Calculated properties

When the reaction OH* + NH3 → NH2* + H2O (surface group's replacement) on OH-terminated amorphous InGaZnO₄ (6.9 OH nm⁻²) (1.16 nm² cell) is calculated with r2SCAN+rVV10 (remark: one patch of a glass that a learned potential made), the newly formed Ga–N bond distance in the final state is 1.84 angstrom.